Simulation summary

Calculations on Ba₃Sn₂MoO₉ (C2/m, #12) with r²SCAN+U shifted to the HSE06 gap yield a computed absorption threshold measured from the band-gap energy of 1.49 eV, a direct-transition absorption onset at α = 10 × 10⁴ cm⁻¹ of 3.96 eV, a linear absorption coefficient (direct transitions, 589 nm) of 0.0080 per μm and a theoretical maximum power conversion efficiency of a 0.5 μm thick solar cell from direct absorption of 2.1 %. With r²SCAN+rVV10 shifted to the HSE06 gap, we obtain for AsSe2 (C2/m) a computed absorption threshold measured from the band-gap energy of 0.08 eV, a direct-transition absorption onset at α = 10 × 10⁴ cm⁻¹ of 1.64 eV, a linear absorption coefficient (direct transitions, 589 nm) of 37 per μm and a theoretical maximum power conversion efficiency of a 0.5 μm thick solar cell from direct absorption of 29.9 %. With r²SCAN shifted to the HSE06 gap, we obtain for In₂Nb₃Cl₉ (C2/m, #12) a computed absorption threshold measured from the band-gap energy of 0.07 eV, a direct-transition absorption onset at α = 10 × 10⁴ cm⁻¹ of 1.55 eV, a linear absorption coefficient (direct transitions, 589 nm) of 0.00 per μm and a theoretical maximum power conversion efficiency of a 0.5 μm thick solar cell from direct absorption of 18.8 %. With r²SCAN+rVV10 shifted to the HSE06 gap, we obtain for Sr₂CaSnS₄ (P2/m, #10) a computed absorption threshold measured from the band-gap energy of 0.31 eV, a direct-transition absorption onset at α = 10 × 10⁴ cm⁻¹ of 3.37 eV, a linear absorption coefficient (direct transitions, 589 nm) of 0.00 per μm and a theoretical maximum power conversion efficiency of a 0.5 μm thick solar cell from direct absorption of 6.9 %.